Simulation summary

We ran r2SCAN on NiRuZnGa (space group F-43m) and found that its formation energy per atom is -0.28 eV per atom. When LaZrSbO$_6$ (space group P$\bar{3}$1c) is calculated with r2SCAN, the avg. Bader vol. (La) is 19.5 Å³, the avg. Bader vol. (Zr) is 10.2 Å³, the avg. Bader vol. (Sb) is 8.9 Å³ and the avg. Bader vol. (O) is 15.4 Å³. We ran r2SCAN on CsCuCdO2 (space group P2/c) and found that its O 2p orbital occupancy per atom is 5.2 and its normalized first moment of the occupied O 2p projected density of states about the VBM is -2.77 eV. When Fr4BrCl3 (space group Cmmm) is calculated with r2SCAN + spin-orbit coupling, the valence-band spin splitting Δ$_v$ is 0.00 meV, the spin-splitting parameter α of the valence band is 0.00 eV Å, the energy separation of the spin-split conduction bands is 0.00 meV and the conduction-band spin-splitting coefficient α is 0.00 eV Å. When BaLa$_3$Mn$_4$O$_{12}$ (space group Im$\bar{3}$m) is calculated with r2SCAN+U, the first-neighbor distance r(Mn–O) is 1.95 Å, the first-neighbor distance r(La–O) is 2.69 Å and the first-neighbor distance r(Ba–O) is 2.83 Å. We ran r2SCAN+rVV10 on AuSnTe (space group P213) and found that its incompressibility is 74 GPa. We ran r2SCAN on HfZrTi$_2$N$_4$ (space group P2/m) and found that its avg. Bader vol. (Hf) is 10.6 Å³, its avg. Bader vol. (Zr) is 10.9 Å³, its avg. Bader vol. (Ti) is 8.2 Å³ and its avg. Bader vol. (N) is 11.9 Å³. We ran r2SCAN+U on Cr4OF11 (space group C2) and found that its volume is 11.4 A^3/atom. When AlAsS$_3$ (space group C2/m) is calculated with r2SCAN+rVV10, the avg. Bader charge (Al) is 2.36 e, the avg. Bader charge (As) is 0.80 e and the avg. Bader charge (S) is -1.05 e. When BiIrF$_8$ (space group P2$_1$/m) is calculated with r2SCAN+rVV10, the F 2p orbital occupancy per atom is 5.5 and the normalized first moment of the occupied F 2p projected density of states about the VBM is -3.98 eV. We ran r2SCAN on MgZr2Mn (space group P4/mmm) and found that its perceptual lightness L* is 80, its CIELAB a* (+ red, − green) is 1, its b* coordinate in CIELAB colour space is 0.00 and its chroma C* is 1. We ran r2SCAN on Y$_2$ScAs$_2$ (space group P4/mbm) and found that its Y 4d orbital occupancy per atom is 2.2, its Sc 3d orbital occupancy per atom is 1.7, its DOS-weighted average of E − E$_F$ over occupied Sc 3d states is -1.75 eV, its As 4s orbital occupancy per atom is 1.5, its DOS-weighted average of E − E$_F$ over occupied As 4s states is -11.42 eV and its As 4p orbital occupancy per atom is 3.9.